First-principles data

We ran GGA-PBEsol on barium copper gold phosphide (Ba2Cu3AuP8) (space group C2) and found that its energy of mixing from BaAu2P4 and BaCu2P4 in the Fddd structure is 0.479 meV/atom.